Simulation summary

According to ωB97M-V/SMD//B3LYP-D4, Ge–Ge oxidation in GeH(GeH3)2–GeH3 (Ge cluster model) by HO2⁻(aq) (3 further explicit waters, etchant at 1 mol/L, one-step oxidation) (remark: this method missed its lab check; ωB97M-V's barriers for Ge and SiGe are far above those from measured etch rates) has a gas-phase electronic component of the free-energy barrier at 25 °C of -24.5 kJ mol⁻¹, a ΔΔG‡_solv (continuum model, 25 °C) of 90.7 kJ mol⁻¹, a zero-point component ΔE_ZPE of the Gibbs activation energy at 25 °C of 1.5 kJ mol⁻¹, a thermal enthalpy correction to ΔG‡ (excluding ZPE) at 25 °C of 2.9 kJ mol⁻¹ and an entropy term (-TΔS) of the free energy barrier at 25 °C of 48.3 kJ mol⁻¹.

At the ωB97M-V/SMD//B3LYP-D4 level, the aqueous cleavage of the Si-N bond of Si(NHSiH3)2F-NHSiH3 (a cluster model of silicon nitride) by NH2OH (by its O) (3 further explicit waters, etchant at 1 mol/L, associative path) (remark: this method missed its lab check; ωB97M-V's Si-N barriers are far below those from measured etch rates) shows a gas-phase electronic component of the free-energy barrier at 25 °C of 17.3 kJ mol⁻¹, a ΔΔG‡_solv (continuum model, 25 °C) of -13.1 kJ mol⁻¹, a zero-point component ΔE_ZPE of the Gibbs activation energy at 25 °C of 4.6 kJ mol⁻¹, a thermal enthalpy correction to ΔG‡ (excluding ZPE) at 25 °C of -4.9 kJ mol⁻¹ and an entropy term (-TΔS) of the free energy barrier at 25 °C of 66.0 kJ mol⁻¹.

According to ωB97M-V/SMD//B3LYP-D4, Si–Si bond rupture in aqueous medium with HF as the etching species (silicon represented by the cluster Si(SiH3)2(OH)–SiH3) (3 further explicit waters, etchant at 1 mol/L, associative path) (remark: this method missed its lab check) has a gas-phase electronic component of the free-energy barrier at 25 °C of 81.5 kJ mol⁻¹, a ΔΔG‡_solv (continuum model, 25 °C) of -39.2 kJ mol⁻¹, a zero-point component ΔE_ZPE of the Gibbs activation energy at 25 °C of 2.4 kJ mol⁻¹, a thermal enthalpy correction to ΔG‡ (excluding ZPE) at 25 °C of 0.8 kJ mol⁻¹ and an entropy term (-TΔS) of the free energy barrier at 25 °C of 47.7 kJ mol⁻¹.

At the ωB97M-V/SMD//B3LYP-D4 level, Ge-Si bond oxidation in an aqueous medium with H2O2 as the oxidizing agent (SiGe represented by a GeHF2-SiH3 cluster) (3 further explicit waters, etchant at 1 mol/L, multistep oxidation) (remark: this method missed its lab check; ωB97M-V's barriers for Ge and SiGe are far above those from measured etch rates) shows a gas-phase electronic component of the free-energy barrier at 25 °C of -25.5 kJ mol⁻¹, a ΔΔG‡_solv (continuum model, 25 °C) of 52.3 kJ mol⁻¹, a zero-point component ΔE_ZPE of the Gibbs activation energy at 25 °C of 3.6 kJ mol⁻¹, a thermal enthalpy correction to ΔG‡ (excluding ZPE) at 25 °C of -3.4 kJ mol⁻¹ and an entropy term (-TΔS) of the free energy barrier at 25 °C of 58.4 kJ mol⁻¹.

According to ωB97M-V/SMD//B3LYP-D4, aqueous Si-O scission with H2O2 as the etching species (no O-O cleavage, Si(OSiH3)2F-OSiH3 cluster for SiO2) (3 further explicit waters, etchant at 1 mol/L, associative path) (remark: this method missed its lab check) has a gas-phase electronic component of the free-energy barrier at 25 °C of -31.3 kJ mol⁻¹, a ΔΔG‡_solv (continuum model, 25 °C) of 43.5 kJ mol⁻¹, a zero-point component ΔE_ZPE of the Gibbs activation energy at 25 °C of 6.7 kJ mol⁻¹, a thermal enthalpy correction to ΔG‡ (excluding ZPE) at 25 °C of -3.4 kJ mol⁻¹ and an entropy term (-TΔS) of the free energy barrier at 25 °C of 64.6 kJ mol⁻¹.

According to ωB97M-V/SMD//B3LYP-D4, Ge-Sn bond oxidation in an aqueous medium with H2O2 as the oxidizing agent (GeSn represented by a GeH3-SnH3 cluster) (3 further explicit waters, etchant at 1 mol/L, one-step oxidation) (remark: this method missed its lab check) has a gas-phase electronic component of the free-energy barrier at 25 °C of 64.6 kJ mol⁻¹, a ΔΔG‡_solv (continuum model, 25 °C) of 44.0 kJ mol⁻¹, a zero-point component ΔE_ZPE of the Gibbs activation energy at 25 °C of 0.0 kJ mol⁻¹, a thermal enthalpy correction to ΔG‡ (excluding ZPE) at 25 °C of 0.2 kJ mol⁻¹ and an entropy term (-TΔS) of the free energy barrier at 25 °C of 49.1 kJ mol⁻¹.

At the ωB97M-V/SMD//B3LYP-D4 level, the aqueous Si(OH)2F-CH2SiH3 + H2O reaction (Si–C cleavage, cluster model of SiC or SiCO) (3 further explicit waters, in pure water, associative path) (remark: this method missed its lab check) shows a gas-phase electronic component of the free-energy barrier at 25 °C of 133.0 kJ mol⁻¹, a ΔΔG‡_solv (continuum model, 25 °C) of -8.8 kJ mol⁻¹, a zero-point component ΔE_ZPE of the Gibbs activation energy at 25 °C of -0.4 kJ mol⁻¹, a thermal enthalpy correction to ΔG‡ (excluding ZPE) at 25 °C of -3.5 kJ mol⁻¹ and an entropy term (-TΔS) of the free energy barrier at 25 °C of 51.5 kJ mol⁻¹.

At the ωB97M-V/SMD//B3LYP-D4 level, the aqueous cleavage of the Si-O bond of Si(OH)2F-OSiH3 (a cluster model of SiO2) by F⁻ with NH4⁺ (3 further explicit waters, etchant at 1 mol/L, its parts already together, associative path) (remark: this method missed its lab check) shows a gas-phase electronic component of the free-energy barrier at 25 °C of -49.9 kJ mol⁻¹, a ΔΔG‡_solv (continuum model, 25 °C) of 40.3 kJ mol⁻¹, a zero-point component ΔE_ZPE of the Gibbs activation energy at 25 °C of 11.4 kJ mol⁻¹, a thermal enthalpy correction to ΔG‡ (excluding ZPE) at 25 °C of -5.3 kJ mol⁻¹ and an entropy term (-TΔS) of the free energy barrier at 25 °C of 66.3 kJ mol⁻¹.

At the ωB97M-V/SMD//B3LYP-D4 level, the aqueous cleavage of the Si-H bond of SiH(SiH3)2-H (a cluster model of silicon) by acid hydrolysis with H3O⁺ (3 further explicit waters, etchant at 1 mol/L, direct path with no adduct) (remark: this method missed its lab check; probably too high, as the hydronium must stay beside the bond) shows a gas-phase electronic component of the free-energy barrier at 25 °C of 66.9 kJ mol⁻¹, a ΔΔG‡_solv (continuum model, 25 °C) of 13.6 kJ mol⁻¹, a zero-point component ΔE_ZPE of the Gibbs activation energy at 25 °C of 3.6 kJ mol⁻¹, a thermal enthalpy correction to ΔG‡ (excluding ZPE) at 25 °C of -3.0 kJ mol⁻¹ and an entropy term (-TΔS) of the free energy barrier at 25 °C of 57.8 kJ mol⁻¹.

According to ωB97M-V/SMD//B3LYP-D4, aqueous-phase W–O bond scission in the WO3 cluster model WO2(OH)-OWO2OH by CH3COOH (3 further explicit waters, etchant at 1 mol/L, a path on which the metal first binds the new group) (remark: this method missed its lab check; rough, as its top isn't a saddle; the metal has fewer neighbors than in many solids, so may react far more easily than its film; the metal may hold too few waters; ωB97M-V's barriers on metals are below measured ones; forms with a further bridge, which can be much lower, were left out) has a gas-phase electronic component of the free-energy barrier at 25 °C of 65.5 kJ mol⁻¹, a ΔΔG‡_solv (continuum model, 25 °C) of -12.6 kJ mol⁻¹, a zero-point component ΔE_ZPE of the Gibbs activation energy at 25 °C of -3.6 kJ mol⁻¹, a thermal enthalpy correction to ΔG‡ (excluding ZPE) at 25 °C of -3.0 kJ mol⁻¹ and an entropy term (-TΔS) of the free energy barrier at 25 °C of 6.7 kJ mol⁻¹.

At the ωB97M-V/SMD//B3LYP-D4 level, the aqueous cleavage of the Si-C bond of Si(OSiH3)3-CH3 (a cluster model of a low-k organosilicate) by acid hydrolysis with H3O⁺ (3 further explicit waters, etchant at 1 mol/L, direct path with no adduct) (remark: this method missed its lab check; probably too high, as the hydronium must stay beside the bond) shows a gas-phase electronic component of the free-energy barrier at 25 °C of 93.0 kJ mol⁻¹, a ΔΔG‡_solv (continuum model, 25 °C) of 48.8 kJ mol⁻¹, a zero-point component ΔE_ZPE of the Gibbs activation energy at 25 °C of 0.0 kJ mol⁻¹, a thermal enthalpy correction to ΔG‡ (excluding ZPE) at 25 °C of -1.2 kJ mol⁻¹ and an entropy term (-TΔS) of the free energy barrier at 25 °C of 60.2 kJ mol⁻¹.

At the ωB97M-V/SMD//B3LYP-D4 level, the Si-O bond-breaking reaction in wet etching of borosilicate glass (modeled as a SiF3-OB(OH)2 cluster) by aqueous OH⁻ (3 further explicit waters, etchant at 1 mol/L, associative path) (remark: this method missed its lab check) shows a gas-phase electronic component of the free-energy barrier at 25 °C of 139.8 kJ mol⁻¹, a ΔΔG‡_solv (continuum model, 25 °C) of -76.0 kJ mol⁻¹, a zero-point component ΔE_ZPE of the Gibbs activation energy at 25 °C of -9.5 kJ mol⁻¹, a thermal enthalpy correction to ΔG‡ (excluding ZPE) at 25 °C of -7.5 kJ mol⁻¹ and an entropy term (-TΔS) of the free energy barrier at 25 °C of 17.3 kJ mol⁻¹.

According to ωB97M-V/SMD//B3LYP-D4, the aqueous cleavage of the Si-O bond of Si(OSiH3)(OH)2-OSiH3 (a cluster model of SiO2) by water (helped by acetic acid) (3 further explicit waters, etchant at 1 mol/L, associative path) (remark: this method missed its lab check) has a gas-phase electronic component of the free-energy barrier at 25 °C of -2.3 kJ mol⁻¹, a ΔΔG‡_solv (continuum model, 25 °C) of 6.2 kJ mol⁻¹, a zero-point component ΔE_ZPE of the Gibbs activation energy at 25 °C of 12.5 kJ mol⁻¹, a thermal enthalpy correction to ΔG‡ (excluding ZPE) at 25 °C of -5.7 kJ mol⁻¹ and an entropy term (-TΔS) of the free energy barrier at 25 °C of 69.0 kJ mol⁻¹.

At the ωB97M-V/SMD//B3LYP-D4 level, the cleavage of the Si–N bond of Si(OH)2-NH in cyclic Si(OH)2NH(SiH2NH)3, a cluster model for silicon nitride, by aqueous HF2⁻ (3 further explicit waters, etchant at 1 mol/L, associative path) (remark: this method missed its lab check; ωB97M-V's Si-N barriers are far below those from measured etch rates) shows a gas-phase electronic component of the free-energy barrier at 25 °C of -105.9 kJ mol⁻¹, a ΔΔG‡_solv (continuum model, 25 °C) of 84.2 kJ mol⁻¹, a zero-point component ΔE_ZPE of the Gibbs activation energy at 25 °C of 13.1 kJ mol⁻¹, a thermal enthalpy correction to ΔG‡ (excluding ZPE) at 25 °C of -6.0 kJ mol⁻¹ and an entropy term (-TΔS) of the free energy barrier at 25 °C of 68.9 kJ mol⁻¹.

According to ωB97M-V/SMD//B3LYP-D4, Ga(OH)2(H2O)–NHGa(OH)2(H2O) + H2O (aqueous Ga–N cleavage assisted by NH3, GaN cluster model) (3 further explicit waters, etchant at 1 mol/L, hydrolysis) (remark: this method missed its lab check; the metal has fewer neighbors than in many solids, so may react far more easily than its film; the metal may hold too few waters; ωB97M-V's barriers on metals are below measured ones; forms with a further bridge, which can be much lower, were left out) has a gas-phase electronic component of the free-energy barrier at 25 °C of 63.0 kJ mol⁻¹, a ΔΔG‡_solv (continuum model, 25 °C) of 9.3 kJ mol⁻¹, a zero-point component ΔE_ZPE of the Gibbs activation energy at 25 °C of -8.9 kJ mol⁻¹, a thermal enthalpy correction to ΔG‡ (excluding ZPE) at 25 °C of -1.6 kJ mol⁻¹ and an entropy term (-TΔS) of the free energy barrier at 25 °C of 3.2 kJ mol⁻¹.

At the ωB97M-V/SMD//B3LYP-D4 level, Si–Si bond rupture in aqueous medium with HF as the etching species (silicon represented by the cluster SiH2(OH)–SiH2SiH3) (3 further explicit waters, etchant at 1 mol/L, associative path) (remark: this method missed its lab check) shows a gas-phase electronic component of the free-energy barrier at 25 °C of 77.9 kJ mol⁻¹, a ΔΔG‡_solv (continuum model, 25 °C) of -53.9 kJ mol⁻¹, a zero-point component ΔE_ZPE of the Gibbs activation energy at 25 °C of 3.4 kJ mol⁻¹, a thermal enthalpy correction to ΔG‡ (excluding ZPE) at 25 °C of -0.1 kJ mol⁻¹ and an entropy term (-TΔS) of the free energy barrier at 25 °C of 47.6 kJ mol⁻¹.